amorphous mixed oxide of indium, gallium and zinc in the atomic proportions 2:1:2, O atom (bonded to 2 In and 1 Ga; 3.64 Å from the defect) at an O vacancy (charge 0; the missing O was bonded to 1 In, 1 Ga and 1 Zn; nearest metals Ga at 1.7 Å, Zn at 1.8 Å, Zn at 2.6 Å, In at 2.9 Å and Ga at 3.7 Å)
functional: HSE06 on r2SCAN geometries
remark: such values missed their lab check; a learned potential made the glass
¹⁷O NMR quadrupolar coupling parameter C_Q: 6.01 MHz

Cu(cyclo[CCH2CH2CHCHCH2CH2CH]) adsorbed on Al/Cu-terminated θ-CuAl2(101)
functional: r2SCAN+rVV10//rev-vdW-DF2
remark: the same calculation in rev-vdW-DF2 missed its lab check
ΔE$_{f}$ (vs. Cu(s), CH$_{4}$(g), H$_{2}$(g)): 8.65 eV